{"compound": "HgSnZn2Te4", "space_group": "C2/m", "method": "r²SCAN", "remark": "without LO-TO splitting", "ω_max(Γ) [cm⁻¹]": 143}
{"compound": "BaHfIrAl", "space_group": "F-43m", "method": "r²SCAN", "remark": "doubtful: the gap is so narrow that the bands may be inverted", "average electron effective mass [mₑ]": 0.22}